When Cr<sub>4</sub>Zn [I4/m] is calculated with PBEsol, the lowest optical phonon at the zone centre (negative if imaginary) is 200.7 cm⁻¹.
When CaMg2Ag2 [I4/mmm] (+2% biaxial strain in the (100) plane, other dimensions held) is calculated with PBEsol, the lowest optical phonon at the zone centre (negative if imaginary) is 77.97 cm⁻¹.